First-principles data

## Na₆SbAsO₈ (P23)
MACE-MPA-0 (machine-learned potential) results
lowest optical-branch frequency at the BZ center (negative for an imaginary mode): 27.36 cm-1

## CoSbS (P2₁3)
MACE-MPA-0+D3(BJ) (machine-learned potential) results
lowest optical-branch frequency at the BZ center (negative for an imaginary mode): 118.0 cm-1

## NiAg₇ (Cmmm)
PET-OMat-S (machine-learned potential) results
lowest optical-branch frequency at the BZ center (negative for an imaginary mode): 52.47 cm-1

## wurtzite LiCl
PBE+D3 results
lowest optical-branch frequency at the BZ center (negative for an imaginary mode): 72.56 cm-1
average ε_∞: 2.498
long-wavelength refractive index n_∞ averaged over polarisation directions: 1.581
double refraction (n_e − n_o): 0.009
observed: LiCl (Fm-3m): refractive index = 1.662 (at 589 nm, 298 K); LiCl (rocksalt, Fm-3m): electronic permittivity = 2.7 (long-wavelength electronic)

## L10 NiPt (P4/mmm)
PBE results
lowest optical-branch frequency at the BZ center (negative for an imaginary mode): 171.2 cm-1

## Pd₂AgBi (Fm3̄m)
PET-OMAD-S (machine-learned potential) results
lowest optical-branch frequency at the BZ center (negative for an imaginary mode): 102.3 cm-1

## NaBiF₂Br₂ (P4mm), +2% equibiaxial strain in (001)
PBE results
lowest optical-branch frequency at the BZ center (negative for an imaginary mode): -58.87 cm-1

## Pt6InBi (P4/mmm)
PET-MAD-S 1.6 (machine-learned potential) results
lowest optical-branch frequency at the BZ center (negative for an imaginary mode): 60.01 cm-1

## TaW2MoSe8 (Pmm2)
GFN1-xTB (tight binding) results
lowest optical-branch frequency at the BZ center (negative for an imaginary mode): 18.99 cm-1

## InBSb₂ (P3m1)
PBEsol results
lowest optical-branch frequency at the BZ center (negative for an imaginary mode): 25.67 cm-1

## NiZnSn₂ (P3̄m1), -3% equibiaxial strain in (0001)
SevenNet-l3i5 (machine-learned potential) results
lowest optical-branch frequency at the BZ center (negative for an imaginary mode): 108.2 cm-1

## MoSeTe (P3̄m1), +3% (0001) biaxial strain, out-of-plane dimension fixed
PET-OMAD-S+D3(BJ) (machine-learned potential) results
lowest optical-branch frequency at the BZ center (negative for an imaginary mode): 31.70 cm-1

## CuPt-ordered GaP₀.₅As₀.₅, -1% equibiaxial strain in (0001)
GFN1-xTB (tight binding) results
lowest optical-branch frequency at the BZ center (negative for an imaginary mode): 58.49 cm-1

## LaIn₃ (Pm3̄m), in the LuIn₃ lattice
PBEsol results
lowest optical-branch frequency at the BZ center (negative for an imaginary mode): 97.61 cm-1

## Ba₃HfNb₂O₉ (P4/mmm)
MACE-MPA-0 (machine-learned potential) results
lowest optical-branch frequency at the BZ center (negative for an imaginary mode): 59.47 cm-1

## LiLaIn6 (P4/mmm), +1% uniaxial strain along [110]
PBEsol results
lowest optical-branch frequency at the BZ center (negative for an imaginary mode): 51.63 cm-1

## ZrN (P63/mmc), -3% uniaxial strain along [1-100]
r2SCAN results
lowest optical-branch frequency at the BZ center (negative for an imaginary mode): 174.4 cm-1

## TlPI₄ (Cmmm)
PET-OMAD-S (machine-learned potential) results
lowest optical-branch frequency at the BZ center (negative for an imaginary mode): -99.10 cm-1

## K₂LuAuI₆ (Fm3̄m)
PET-OMat-S (machine-learned potential) results
lowest optical-branch frequency at the BZ center (negative for an imaginary mode): -35.54 cm-1

## SnAsO3 (Fm-3m)
SevenNet-l3i5 (machine-learned potential) results
lowest optical-branch frequency at the BZ center (negative for an imaginary mode): -228.7 cm-1

## Pb₃Ge₃Si₄ (Imm2)
MACE-MPA-0 (machine-learned potential) results
remark: doubtful: it relaxed to a cell whose proportions differ from the given one's by over 8%
lowest optical-branch frequency at the BZ center (negative for an imaginary mode): 11.25 cm-1

## HgZn₂O₃ (R3)
SevenNet-0+D3(BJ) (machine-learned potential) results
lowest optical-branch frequency at the BZ center (negative for an imaginary mode): 38.93 cm-1

## Bi₂TiWO₈ (C2)
PET-OMat-S+D3(BJ) (machine-learned potential) results
lowest optical-branch frequency at the BZ center (negative for an imaginary mode): 76.61 cm-1

## Ga₃AlN₂P₂ (Cmm2), +3.6% (001) biaxial strain, out-of-plane dimension fixed
MACE-MPA-0 (machine-learned potential) results
lowest optical-branch frequency at the BZ center (negative for an imaginary mode): 102.0 cm-1

## Cd₂PI (R3m), +0.75% equibiaxial strain in (0001)
PBE+D3(BJ) results
lowest optical-branch frequency at the BZ center (negative for an imaginary mode): 36.71 cm-1

## Y₄PN₃ (Pm3̄m)
PBE results
lowest optical-branch frequency at the BZ center (negative for an imaginary mode): -119.8 cm-1

## YSc₂N₃ (P3̄m1)
PBE results
lowest optical-branch frequency at the BZ center (negative for an imaginary mode): 143.5 cm-1

## MgZn5Se3Te3 (P3m1)
PBEsol results
lowest optical-branch frequency at the BZ center (negative for an imaginary mode): 24.06 cm-1

## Mn₆IrPt (P6̄m2)
PET-OMat-S (machine-learned potential) results
lowest optical-branch frequency at the BZ center (negative for an imaginary mode): 89.00 cm-1

## ordered AlAs₀.₅Sb₀.₅ (R3m), -2% axial strain in the [112̄0] direction
PET-MAD-S 1.6 (machine-learned potential) results
lowest optical-branch frequency at the BZ center (negative for an imaginary mode): 61.36 cm-1

## ordered GeSe₀.₅Te₀.₅ (P4/mmm), at 2 GPa
PET-MAD-S 1.6 (machine-learned potential) results
lowest optical-branch frequency at the BZ center (negative for an imaginary mode): -122.0 cm-1

## α-Bi₂Se₃, +1.6% equibiaxial strain in (0001)
PBE+D3(BJ) results
lowest optical-branch frequency at the BZ center (negative for an imaginary mode): 43.52 cm-1